DFT results

a-Al$_2$O$_3$ (7.2 F/nm²), C atom (in CH3; bonded to 3 H, and to Al of the surface) of reacted InMe3 (split into C2H6In (on F) and CH3 (on Al)), surface coverage 0.90 nm⁻² by PBEsol ΔSCF on r2SCAN+rVV10 geometries (remark: its lab check passed, but had no case like this; one small patch, and a learned potential made the glass; the surface is metastable, as it has a lower form; other products may be lower) -> C 1s XPS binding energy referred to the vacuum level of the surface before adsorption and calibrated to a single measured peak 290.36 eV
Ru(0001) with 1 ML of H in fcc sites, C atom (in C2H5O; bonded to 3 H and C) of reacted MeCHO (turned into C2H5O (with H from the slab, on Ru)), surface coverage 0.99 nm⁻² by RPBE ΔSCF on r2SCAN+rVV10 geometries (remark: other products may be lower; the hole is probably overscreened in this small cell) -> carbon 1s electron binding energy below the Fermi level after calibration against a single experimental peak 284.96 eV
bare Si(100), with buckled dimers (p(2×2)), C atom (bonded to 3 C) of intact adsorbed Pt(MeCp)Me3, coverage 0.85 per nm² by PBEsol ΔSCF on r2SCAN+rVV10 geometries (remark: its lab check passed, but had no case like this; partly dissociated, with a bond stretched by over 18%; at best metastable, as a reacted form is lower; less sure, as electrons probably drifted into a level that the hole pulls down) -> C 1s XPS binding energy referred to the vacuum level of the surface before adsorption and calibrated to a single measured peak 289.55 eV
α-cristobalite SiO2(101) with 4.9 single silanols per nm², C atom (in C8H23HfN4; bonded to 3 H and C; one of 2 alike) of the adsorbed product of the step O-Hf(NEtMe)3* + Me2NNH2 → O-Hf(NEtMe)2(NHNMe2)* + HNEtMe (earlier: Hf(NEtMe)4 binds at O-H and loses NEtMe as HNEtMe), coverage 0.61 per nm² by HSE06 ΔSCF on r2SCAN+rVV10 geometries (remark: its lab check passed, but had no case like this; the product may have lower forms) -> C 1s XPS binding energy referred to the vacuum level of the surface before adsorption and calibrated to a single measured peak 289.68 eV